- Ti₄RhAg(110) surface (P4/mmm), 6.4 Å slab: DFT (r2SCAN) specific surface energy 2.14 J m-2
- IrRh2Ni2Al5 (P4/mmm), (110) surface, 8.3 Å film: DFT (LDA) (remark: doubtful: it includes the strain energy of another functional's geometry) specific surface energy 2.19 J m-2